Simulation summary

Tl2TeBr2Cl4 (space group I4/m, No. 87) was studied in r²SCAN+rVV10 shifted to the HSE06 gap, where its refractive index extrapolated to infinite wavelength equals 2.29, its ε∞ equals 5.25, its n at 589 nm equals 2.45, its double refraction at long wavelengths equals 0.130, its birefringence at a wavelength of 589 nm equals 0.213 and its Abbe number (νd) equals 9.5. Co3MnS4 (space group P-43m) was studied in r²SCAN shifted to the HSE06 gap, where its refractive index extrapolated to infinite wavelength equals 2.75, its ε∞ equals 7.58, its n at 589 nm equals 3.35, its direct absorption edge (α = 1 μm⁻¹) equals 2.36 eV, its computed optical absorption onset relative to Eg equals 0.63 eV and its direct absorption edge (α = 10 μm⁻¹) equals 2.39 eV. Within r²SCAN+rVV10 shifted to the HSE06 gap, rubidium lanthanum protactinium sulfide (Rb3La3PaS8) (space group R-3m, No. 166) is found to have a refractive index extrapolated to infinite wavelength of 2.06, an ε∞ of 4.23, a n at 589 nm of 2.12, a double refraction at long wavelengths of 0.140, a birefringence at a wavelength of 589 nm of 0.203 and a direct absorption edge (α = 1 μm⁻¹) of 2.03 eV. lithium gallium zirconium chloride (LiGaZrCl6) (space group P-31c, No. 163) was studied in r²SCAN+rVV10 shifted to the HSE06 gap, where its refractive index extrapolated to infinite wavelength equals 1.97, its ε∞ equals 3.89, its n at 589 nm equals 2.07, its double refraction at long wavelengths equals 0.026, its birefringence at a wavelength of 589 nm equals 0.042 and its Abbe number (νd) equals 12. Within r²SCAN shifted to the HSE06 gap, Li7AsN4 (space group P4_2/nmc, No. 137) is found to have a refractive index extrapolated to infinite wavelength of 2.03, an ε∞ of 4.11, a n at 589 nm of 2.08, a double refraction at long wavelengths of 0.026, a birefringence at a wavelength of 589 nm of 0.030 and an Abbe number (νd) of 28. rubidium scandium titanium bromide (RbScTiBr6) (space group C2/c, No. 15) was studied in r²SCAN+U+rVV10 shifted to the HSE06 gap, where its refractive index extrapolated to infinite wavelength equals 1.82, its ε∞ equals 3.30, its n at 589 nm equals 1.93, its double refraction at long wavelengths equals 0.042, its birefringence at a wavelength of 589 nm equals 0.128 and its direct absorption edge (α = 1 μm⁻¹) equals 2.25 eV. Within r²SCAN+rVV10 shifted to the HSE06 gap, C12H8ClN3OS (space group P-1) is found to have a refractive index extrapolated to infinite wavelength of 1.84, an ε∞ of 3.40, a n at 589 nm of 1.91, a double refraction at long wavelengths of 0.303, a birefringence at a wavelength of 589 nm of 0.356 and an Abbe number (νd) of 16. C26H34N2O4 (space group P-1) was studied in r²SCAN+rVV10 shifted to the HSE06 gap, where its refractive index extrapolated to infinite wavelength equals 1.84, its ε∞ equals 3.39, its n at 589 nm equals 1.98, its double refraction at long wavelengths equals 0.493, its birefringence at a wavelength of 589 nm equals 0.679 and its Abbe number (νd) equals 5.5.